Crystal; Space group; Case; Functional; Calculated minimum direct band gap [eV]
monoclinic BiSb3STe5; Pm, No. 6; ε = +2.4% along [001], all other strain components zero; HISS+SOC; 0.215
trigonal KHgInBr6; P312, No. 149; -; r²SCAN; 2.658
orthorhombic SiGe; Pmma, No. 51; +3% (010) biaxial strain; HSE06; 0.944
CdCN2; R-3m; +0.5% biaxial strain in the (0001) plane; GW (G₀W₀@HSE06); 4.231